First-principles data

Q: What does rev-vdW-DF2 give for an ordered monolayer of the carboxylic acid C12H24O3 (R-COOH → RCOO* + ½ H2, R = 11-hydroxyundecyl) on unmodified tungsten (110) (remark: this kind of calculation missed its lab check; at one density or more, a carboxylate has bent over, and binds through its carbon too)?
A: The coverage Γ of lowest E per molecule (tested at 3.54, 4.04 and 4.72) is 3.54 molecules/nm².

Task: estimate the optB88-vdW on rev-vdW-DF2 geometries result for an ordered monolayer of the thiol C10H5F17S (R-SH → RS* + H*, R = 1H,1H,2H,2H-perfluorodecyl, H* on a surface anion) on clean monoclinic HfO2(001) (remark: this kind of calculation missed its lab check).
Answer: coverage Γ of lowest E per molecule (tested at 1.9, 2.53 and 3.79) 1.90 molecules/nm²

Task: estimate the rev-vdW-DF2 result for an ordered monolayer of the sulfonic acid C8H18O3S (R-SO3H → RSO3* + ½ H2, R = octyl) on unmodified ruthenium (0001) (remark: this kind of calculation missed its lab check).
Answer: coverage Γ of lowest E per molecule (tested at 3.17, 3.97 and 4.54) 4.54 molecules/nm²

Task: estimate the BEEF-vdW on rev-vdW-DF2 geometries result for an ordered monolayer of the phosphonic acid C6H7O3P (R-PO(OH)2 → RPO3H* + H*, R = phenyl, H* on a surface anion) on clean (111) facet of Cu2O (remark: this kind of calculation missed its lab check; a non-stoichiometric surface may be more stable; at one density or more, not every molecule is bonded to the surface; at one density or more, protons moved, so the layer isn't quite the equation's product; at one density or more, includes a rearrangement of the surface).
Answer: surface density that minimises the energy per molecule, of the two values 3.23 and 4.84 3.23 molecules/nm²

Task: estimate the optB88-vdW on rev-vdW-DF2 geometries result for an ordered monolayer of the alkyne C6H10 (R-C≡CH → RCC* + ½ H2, R = butyl) on unmodified copper (111) (remark: this kind of calculation missed its lab check).
Answer: coverage Γ of lowest E per molecule (tested at 3.64, 4.55 and 5.21) 3.64 molecules/nm²

Q: What does BEEF-vdW on rev-vdW-DF2 geometries give for an ordered monolayer of the carboxylic acid C3H6O2 (R-COOH → RCOO* + H*, R = ethyl, H* on a surface anion) on bare (101) surface of anatase TiO2 (remark: this kind of calculation missed its lab check; at one density or more, protons moved, so the layer isn't quite the equation's product)?
A: The coverage Γ of lowest E per molecule (tested at 2.58, 3.45 and 5.17) is 3.45 molecules/nm².